DFT results

Task: estimate the r2SCAN-D4/SMD//B3LYP-D4 result for the aqueous Si(OSiH3)2(OH)-NHSiH3 + HF reaction (Si–N cleavage, silicon oxynitride cluster model) (3 additional explicit water molecules, 1 M etchant, associative mechanism) (remark: this method missed its lab check).
Answer: G_rel of the reactant complex (RC) at 25 °C, with the infinitely separated reactants set to zero 13.9 kJ/mol

Q: What does r2SCAN-D4/SMD//B3LYP-D4 give for aqueous-phase Si–Cl cleavage through HF attack on a Si(SiH3)3–Cl cluster representing silicon after halogen etching (A-type (associative) path, +1 explicit H2O, 1 M etchant) (remark: this method missed its lab check)?
A: The G_rel of the reactant complex (RC) at 25 °C, with the infinitely separated reactants set to zero is 32.5 kJ/mol, the free energy of the adduct intermediate relative to the isolated reactants at 25 °C is 45.6 kJ/mol and the ΔGPC relative to isolated reactants (T = 25 °C) is 24.4 kJ/mol.

Q: What does ωB97M-V/SMD//B3LYP-D4 give for Ge–O bond rupture upon OH⁻ attack on the Ge-silicate model compound GeF3-OSi(OH)3 in aqueous media (3 additional explicit water molecules, 1 M etchant, associative mechanism) (remark: this method missed its lab check)?
A: The G_rel of the reactant complex (RC) at 25 °C, with the infinitely separated reactants set to zero is -27.8 kJ/mol, the Gibbs free energy of the first intermediate (adduct) relative to the separated reactants at 25 °C is -63.8 kJ/mol, the relative free energy at 25 °C of the adduct formed as the second intermediate, with the sum of the isolated reactants set to zero is -138.0 kJ/mol, the G(TS3, Ge-O forming) − G(separated reactants) at 25 °C is -119.5 kJ/mol, the relative Gibbs energy of intermediate 3 (adduct, 25 °C, separated reactants = 0) is -130.9 kJ/mol and the ΔG of adduct intermediate IM4 with respect to the separate reactants at 25 °C is -98.4 kJ/mol.

Task: estimate the ωB97M-V/SMD//B3LYP-D4 result for H3PO4-induced Sc–O bond scission in Sc(OH)2(H2O)-OSi(OH)3 (a cluster representing scandium silicate) in water (3 additional explicit water molecules, 1 M etchant, pathway in which the metal first binds the incoming group) (remark: this method missed its lab check; includes the metal's uptake of water; the metal may hold too few waters; forms with a further bridge, which can be much lower, were left out).
Answer: G_rel of the reactant complex (RC) at 25 °C, with the infinitely separated reactants set to zero -88.1 kJ/mol, G_rel of the 1st TS (forming Sc–O bond, 25 °C, zero at separated reactants) -67.6 kJ/mol, ΔG(INT1) at 25 °C relative to separated reactants (scissile bond intact, incoming non-water ligand coordinated to the metal) -121.5 kJ/mol, Gibbs energy ΔG of transition state 2 (transfer of hydrogen) relative to the infinitely separated reactants at 25 °C -79.3 kJ/mol, Gibbs energy of the 2nd intermediate with respect to the infinitely separated reactants at 25 °C (bond retained, new group other than water coordinated to the metal) -86.5 kJ/mol and Gibbs energy ΔG of the Sc–O bond-breaking transition state TS3 at 25 °C referenced to infinitely separated reactants -69.0 kJ/mol